Formula & Space group & Case & Functional & Result \\
\hline
Ba$_3$CaRu$_2$O$_9$ & P$\bar{3}$m1 & at T = 600 K & DFT (r2SCAN) & frequency at 50% cumulative lattice thermal conductivity 59 cm⁻¹; frequency at 90% cumulative lattice thermal conductivity 274 cm⁻¹ \\
LiYSe$_2$ & R$\bar{3}$m & - & r2SCAN+SOC & thermoelectric power of the undoped crystal parallel to the a axis at 900 K -540 μV K⁻¹; Seebeck tensor component S$_{cc}$ at 900 K without doping -57 μV K⁻¹ \\
AgCd$_2$GaSe$_2$S$_2$ & Cm & - & r2SCAN and r2SCAN+rVV10 & static k value 10.8 \\
SrCa3O4 & Pm-3m & electrons & r2SCAN+SOC & max. power factor/τ (T = 300 K) 11 ×10¹⁰ W/(m K² s); max. power factor/τ (T = 600 K) 32 ×10¹⁰ W/(m K² s); max. power factor/τ (T = 900 K) 57 ×10¹⁰ W/(m K² s) \\
BeSnAsP & I212121 & - & DFT (r2SCAN) & powder d$_{eff}$ 31.4 pm/V; d$_{max}$ for E(2ω) ∥ E(ω) 42.8 pm/V; Miller's rule coefficient Δ 0.035 pm/V \\
Ba$_2$Gd$_2$Si$_4$O$_{13}$ & C2/c & - & DFT (r2SCAN) & root-mean-square displacement of Ba along one axis at 0 K 0.037 Å; root-mean-square displacement of Gd along one axis at 0 K 0.031 Å; root-mean-square displacement of Si along one axis at 0 K 0.041 Å; root-mean-square displacement of O along one axis at 0 K 0.057 Å \\
ZnMnTi₂O₆ & R3, No. 146 & T/K = 300 & r2SCAN+U & κ$_L$ along a in a single 100 nm grain 4.2 W/mK; lattice thermal conductivity κ$_L$ of an individual 100 nm crystallite along the b axis 4.2 W/mK; κ$_L$ ∥ c (within one 100 nm grain) 3.2 W/mK \\
Li$_4$UO$_5$ & I4/m & - & DFT (r2SCAN) & mean onsite force constant of the lithium atoms 51 N/m; mean onsite force constant of the uranium atoms 713 N/m; mean onsite force constant of the oxygen atoms 163 N/m \\